orthorhombic ordered Hf$_{0.25}$Zr$_{0.75}$O$_{2}$ (Pmm2, orthorhombic) / DFT (PBE) / lattice constant a 3.617 Å / lattice constant b 7.232 Å / lattice constant c 5.272 Å
BiInSe3 (R3m), sheet, 2 layers / PBE+D3(BJ) (remark: doubtful) / mean electron mass 0.15 electron masses
skippenite (Bi$_{2}$Se$_{2}$Te), freestanding sheet, 1 layer / rev-vdW-DF2 / cleavage energy 0.40 J/m²
AlGaN2 (Cm) / WC / energy of mixing from GaN and AlN in the P63mc structure -0.601 meV/atom